Simulation summary

Compound, Symmetry, Case, Theory, "Si surface-atom displacement along the outward normal, referenced to the slab center [Å]"
V2Si, Pnma, "(100) facet, Si termination above V", DFT (r2SCAN), 0.05